Simulation summary

[SevenNet-l3i5 (machine-learned potential)] Fe2Co3Pt3 [P-4m2]: ΔEf = -0.14 eV per atom
[LDA] HfTaS₂Te₂, sheet, biaxially strained in plane by -0.5%: work function Φ = 4.72 eV
[GGA-PBE] Ga₂BC₂ [I4/mmm]: D(E) averaged from about 0.2 eV below to about 0.2 eV above EF = 0.149 states/eV per atom
[GGA-PBE] ordered Si₀.₁Ge₀.₉ [Cm]: average nearest-neighbor distance at the 4-coordinate Si site = 2.445 Å